DFT results

| Formula | Space group | Method | Net magnetic moment [μB/atom] |
|---|---|---|---|
| Mn2GeO6 | P42/mnm | r²SCAN | 0.00 |